Calculated properties

trigonal ordered W₀.₅Mo₀.₅Se₀.₅S₁.₅ (space group No. 156) by HSE06 + SOC => intrinsic carrier conc. (T = 600 K) 1.8e+15 per cm³, intrinsic carrier conc. (T = 900 K) 1.1e+17 per cm³
orthorhombic ordered Hg₀.₅Zn₀.₅Se (space group No. 33) by HSE06 + SOC => intrinsic carrier conc. (T = 600 K) 9e+14 per cm³, intrinsic carrier conc. (T = 900 K) 4.2e+16 per cm³
ζ-divanadium pentoxide (space group No. 12) by r2SCAN + SOC (remark: The holes are so heavy that they may hop rather than move in bands, which the calculation assumes) => intrinsic carrier conc. (T = 900 K) 1.2e+16 per cm³
tetragonal ordered Mg₀.₂Hg₀.₄Cd₀.₄Se (space group No. 119) by HSE06 + SOC => intrinsic carrier conc. (T = 600 K) 3.1e+15 per cm³, intrinsic carrier conc. (T = 900 K) 1.1e+17 per cm³
cubic In₅AuS₈ (space group No. 216) by r2SCAN + SOC (remark: The undoped crystal's own electrons and holes change the coefficient by 10 μV/K or more up to 10²⁰ per cm³ at 300 K, up to 10²⁰ at 600 K and up to 10²¹ at 900 K, and the second set's often at heavier doping and lower temperature too. Those values, of which some even have their sign reversed, hang on the gap, and on giving electrons and holes the same relaxation time. r2SCAN usually makes a gap too narrow. HSE06 gives these bands a gap of 0.56 eV) => intrinsic carrier conc. (T = 300 K) 2.5e+18 per cm³, intrinsic carrier conc. (T = 600 K) 1.4e+19 per cm³, intrinsic carrier conc. (T = 900 K) 3.2e+19 per cm³
orthorhombic DyAsS (space group No. 62) by hybrid DFT (HSE06) => intrinsic carrier conc. (T = 300 K) 2.9e+18 per cm³, intrinsic carrier conc. (T = 600 K) 1.1e+19 per cm³, intrinsic carrier conc. (T = 900 K) 2.2e+19 per cm³
wurtz-stannite CdAg₂GeS₄ by HSE06 + SOC => intrinsic carrier conc. (T = 900 K) 7e+14 per cm³
orthorhombic Au₂BaSiS₄ (space group No. 23) by HSE06 + SOC => intrinsic carrier conc. (T = 900 K) 1.1e+15 per cm³